{"compound": "iron at the Σ5 (210)[001] symmetric tilt grain boundary in bcc molybdenum", "system": "substituting on the most compressed Mo site, one solute atom per 0.89 nm²", "method": "r2SCAN", "remark": "this method missed its lab check", "solute segregation energy, referenced to a substitutional site in bulk Mo (negative values favour segregation) [eV]": -0.39}